First-principles data

rearranged NH2/NH-functionalized a-Si3N4 surface, one impact of a neutral 25 eV He atom, 0° off-normal, 0 K slab, initial line of flight 1.12 Å from N (z = 4.2 Å) and 0.41 Å from Si (z = 5.2 Å), depth z positive into the slab from the outermost host atom / r²SCAN molecular dynamics (remark: the pseudopotentials make the closest collision's repulsion too low; one trajectory, not a mean; a learned potential made the glass) / projectile dNN (t = 11.7 fs) 1.61 angstrom / projectile dNN (t = 13.7 fs) 1.31 angstrom / projectile dNN (t = 17 fs) 0.92 angstrom / projectile dNN (t = 21.9 fs) 1.35 angstrom / projectile dNN (t = 31.2 fs) 1.37 angstrom / projectile dNN (t = 44 fs) 1.74 angstrom
Si(100)-(2×1) bearing one Cl on each dimer atom, 6.8 per nm² of these then exchanged for F, one impact of a neutral 25 eV Ar atom, normal incidence, aim point 0.1 Å from the highest-lying Si, line–atom distances 0.59 Å (F, 1.5 Å above top) and 0.10 Å (Si, at top), 0 K slab, depth = distance below the highest host atom, negative when above / r²SCAN molecular dynamics (remark: one trajectory, not a mean) / projectile dNN (t = 1.2 fs) 3.23 angstrom / projectile dNN (t = 7.1 fs) 2.59 angstrom / projectile dNN (t = 13 fs) 1.99 angstrom / projectile dNN (t = 20.4 fs) 1.58 angstrom / projectile dNN (t = 30.5 fs) 2.30 angstrom / projectile dNN (t = 43.4 fs) 2.29 angstrom
pristine TiN(100), one impact of a neutral 5 eV F atom, perpendicular incidence, aimed at a spot 0.1 Å from the uppermost Ti, trajectory missing an Ti at 0.2 Å depth by 0.10 Å and an N at 2.2 Å depth by 0.10 Å, substrate temperature 0 K, depths below the highest host atom, negative above it / r²SCAN molecular dynamics (remark: one trajectory, not a mean) / projectile dNN (t = 1 fs) 3.09 angstrom / projectile dNN (t = 7.9 fs) 2.44 angstrom / projectile dNN (t = 14.3 fs) 1.76 angstrom / projectile dNN (t = 20.6 fs) 1.28 angstrom / projectile dNN (t = 25.7 fs) 1.63 angstrom / projectile dNN (t = 35.4 fs) 2.63 angstrom